Compound, Space group, System, Theory, Remark, Result
MgB2O4, "Pbcn, orthorhombic", -, HSE06 hybrid DFT, -, calculated VBM–CBM gap 7.10 eV
Heusler Ni2MnSi, -, -, r2SCAN meta-GGA, -, TDDFT absorption depth at 30.4 nm 17.4 nm; TDDFT absorption depth at 58.4 nm 9.7 nm; reflectivity at 30.4 nm (TDDFT) 0.90 %; reflectivity at 58.4 nm (TDDFT) 16.4 %
La4ThSb5, I4/m, -, DFT (PBEsol), -, bulk modulus B 64 GPa
Y5Ru, "C2/m, monoclinic", -, r2SCAN meta-GGA, -, D_calc 5.21 g/cm3; energy relative to competing phases 81 meV atom⁻¹; energy of cohesion 4.60 eV/atom; electronic DOS g(E_F) 0.81 per eV per atom
betaII-Li2FeSiO4, -, -, r2SCAN meta-GGA, -, net magnetization 0.00 μB/atom
Mg2CdZn2Te5, "I-4m2, tetragonal", -, "AMSET without the carriers' screening of phonons (r²SCAN's bands fitted to HSE06's, with spin-orbit coupling)", -, n-type carrier mobility at 900 K computed with AMSET 76 cm2/V·s; AMSET power factor at 900 K and optimal electron doping 4.4 μW/(cm K²); Seebeck coefficient calculated with AMSET at 900 K and an electron concentration of 10¹⁹ cm⁻³ -208 uV/K; maximum figure of merit zT under electron doping at 900 K using an assumed lattice thermal conductivity 0.33; AMSET-calculated n-type mobility at 900 K along the axis with the second-highest mobility 82 cm2/V·s; inverse electron lifetime due to polar phonons in the impurity-free crystal at 900 K 117.2 per ps
HfNb2Mo, "Immm, orthorhombic", (101) slab, r2SCAN meta-GGA, -, work function Φ 3.71 eV
NiPdF6, "R-3, rhombohedral", "temperature: 300, grain: 20, mass of: F, mass: 76.0", "Boltzmann equation in the hybrid HSE06, with F's mass set to 76", without scattering by spins, "BTE-calculated LTC along the b axis at room temperature using the HSE06 hybrid functional with one element assigned a different mass 4.23 W/m-K; lattice thermal conductivity along the c axis at room temperature (BTE, HSE06) with the atomic mass of one element altered 6.00 W/m-K; orientationally averaged lattice thermal conductivity κ_lat with boundary scattering in 20 nm grains and a modified mass for one element (HSE06-BTE, T = 300 K) 2.10 W/m-K"
Hf3C2O, "C2/m, monoclinic", (310) slab, r²SCAN+rVV10, -, work function Φ 2.62 eV
LaAu8Bi3, R3m, -, r2SCAN meta-GGA, -, net magnetization 0.00 μB/atom
Ir5Pt, "P4/mmm, tetragonal", -, "Ziman's formula (on r²SCAN's electron-phonon coupling, with PBEsol's spin-orbit correction)", -, (1/ρ)(dρ/dT) of the phonon-limited resistivity at room temperature in r2SCAN with any SOC correction 0.359 % per K
rhombohedral GeSe, "R3m, rhombohedral", -, "r²SCAN+rVV10, quasi-harmonic to first order", -, average linear thermal expansion coefficient from 300 to 1000 K calculated with r2SCAN 12.4 ×10⁻⁶ K⁻¹; (∂P/∂T)_V at room temperature (r2SCAN) 1.24 MPa/K; thermodynamic Grüneisen parameter at room temperature calculated using r²SCAN with van der Waals interactions 0.709; mean linear thermal expansion coefficient at room temperature from r2SCAN 12.4 ×10⁻⁶ K⁻¹